First-principles data

When a surface Zn atom (bonded to 3 O, and to F of the adsorbate; 0.1 Å above the adsorbate-free surface's top heavy atom; Zn-O 1.96 to 2.09 Å, Zn-adsorbate F 1.90 Å) beside reacted NF3 (split into FN (on O) and 2 × F (on Zn)) on clean wurtzite ZnO(10-10) (at a coverage of 0.75/nm²) is calculated with HSE06 ΔSCF on r²SCAN+rVV10 geometries (remark: its lab check passed, but had no case like this; other products may be lower), the core-level Zn 2p3/2 binding-energy shift (relative to the substrate's own line) is 0.79 eV.